DFT results

Q: What does HSE06 give for ordered TaMo1.5W1.5 (space group Pmmn) (2/2 superlattice)?
A: The calculated band gap is 0.00 eV.